DFT results

SCAN gives a (100) thin film of TaAs (tantalum arsenide) (around 9 angstroms thick, outermost arsenic swapped out for phosphorus) a near-Fermi-level density of states (DOS, window half-width ≈ 0.2 eV) of 0.536 states/eV per atom.